Simulation summary

r2SCAN run on potassium tetrafluoroargentate(III) (C2/m, no. 12) finished: density = 3.65 g/cm³, energy above competing phases = 18 meV/atom, cohesive energy = 3.11 eV/atom [experiment: KAgF4 (KBrF4 type, I4/mcm): density 3.81 g/cm³ (powder, X-ray density)]
rev-vdW-DF2 run on Cl2O4 (P21) finished: density = 2.13 g/cm³
r2SCAN run on Lu-Sc-Pt-In compound LuScPt2In (P4/mbm, no. 127), ISPIN = 1 finished: density = 12.09 g/cm³, cohesive energy = 5.58 eV/atom, states at Fermi level = 0.552 per eV per atom
r2SCAN+U run on CuNi4O5 (I4/m) finished: density = 6.77 g/cm³
r2SCAN+U+rVV10 run on K2MnCl4 (P21/m) finished: density = 2.27 g/cm³, energy above competing phases = 50 meV/atom
r2SCAN+U run on manganese iron fluoride MnFeF6 (P4/mmm, no. 123) finished: density = 3.27 g/cm³, energy above competing phases = 47 meV/atom, states at Fermi level = 0.11 per eV per atom
r2SCAN run on Tl2SnTeBr2 (P3m1, no. 156) finished: density = 6.28 g/cm³, cohesive energy = 2.76 eV/atom
r2SCAN+U run on Cs3Co2Fe2O8 (P2) finished: density = 4.35 g/cm³, energy above competing phases = 49 meV/atom
r2SCAN run on Ti-Au-Zn-Ga compound TiAu4ZnGa2 (P4/mmm, no. 123) finished: density = 13.17 g/cm³, energy above competing phases = 97 meV/atom, cohesive energy = 3.42 eV/atom, states at Fermi level = 0.35 per eV per atom
PBE run on Fe-Hf-Sn compound Fe2HfSn (Fm-3m, no. 225) finished: density = 11.34 g/cm³, cohesive energy = 5.08 eV/atom, states at Fermi level = 0.06 per eV per atom
r2SCAN+U run on Ba10LaVO13 (P4mm) finished: density = 6.05 g/cm³, energy above competing phases = 6 meV/atom
r2SCAN run on AuTe2I (Pmma, no. 51) finished: density = 7.52 g/cm³, energy above competing phases = 6 meV/atom, cohesive energy = 2.43 eV/atom, states at Fermi level = 0.09 per eV per atom
r2SCAN run on YRhSi (I41md) finished: density = 6.20 g/cm³, energy above competing phases = 65 meV/atom, cohesive energy = 5.79 eV/atom, states at Fermi level = 0.49 per eV per atom
r2SCAN+rVV10 run on lead yttrium chloride PbYCl5 (Pna2_1, no. 33) finished: density = 4.21 g/cm³, energy above competing phases = 15 meV/atom, cohesive energy = 4.15 eV/atom
PBE run on Ba-U-Hg compound BaUHg6 (P-6m2, no. 187) finished: density = 11.87 g/cm³, energy above competing phases = 149 meV/atom, cohesive energy = 1.26 eV/atom, states at Fermi level = 1.18 per eV per atom
r2SCAN run on BaMn2AsO6 (Cm, no. 8) finished: density = 5.49 g/cm³, energy above competing phases = 162 meV/atom, cohesive energy = 4.88 eV/atom
r2SCAN run on lithium silver vanadium oxide LiAg2VO4 (I-42m, no. 121) finished: density = 5.33 g/cm³, energy above competing phases = 30 meV/atom, cohesive energy = 4.58 eV/atom
r2SCAN run on Mg2PtO4 (Pbam) finished: density = 7.15 g/cm³, cohesive energy = 4.89 eV/atom
r2SCAN+rVV10 run on silver tantalum sulfide AgTaS3 (Cmcm, no. 63) finished: density = 6.97 g/cm³, energy above competing phases = -31 meV/atom, cohesive energy = 4.96 eV/atom [experiment: AgTaS3 (phase not stated): density 6.82 g/cm³ (orthorhombic, layered)]
r2SCAN+U run on AgMnO3 (P-1) finished: density = 6.23 g/cm³, energy above competing phases = 45 meV/atom, states at Fermi level = 0.06 per eV per atom
r2SCAN run on lanthanum gallium aluminum oxide La2GaAlO6 (P2_1/c, no. 14) finished: density = 6.88 g/cm³, energy above competing phases = 6 meV/atom, cohesive energy = 6.42 eV/atom
r2SCAN run on thorium beryllium carbide Th2Be2C (R-3m, no. 166) finished: density = 8.93 g/cm³, energy above competing phases = 150 meV/atom, cohesive energy = 5.52 eV/atom, states at Fermi level = 0.90 per eV per atom
PBE run on YNi5 (P6/mmm) finished: density = 7.75 g/cm³, energy above competing phases = -32 meV/atom, cohesive energy = 4.99 eV/atom, states at Fermi level = 0.85 per eV per atom [experiment: density 7.76 g/cm³ (CaCu5 type, X-ray density from lattice constants)]
r2SCAN+rVV10 run on strontium cadmium iodide Sr2CdI6 (P-31m, no. 162) finished: density = 4.56 g/cm³, energy above competing phases = 31 meV/atom, cohesive energy = 3.05 eV/atom